Simulation summary

one F atom replacing one O atom in amorphous In-Ga oxide (In:Ga atomic ratio 2:1), O site originally coordinated by Ga (1.83 Å) and two In (2.03, 2.11 Å), EF at the CBM, referenced to ½F₂ and ½O₂ | DD-PBE0 (remark: a learned potential made the glass; not checked against measurements; one site in one model) | formation energy (charge +1) -0.65 eV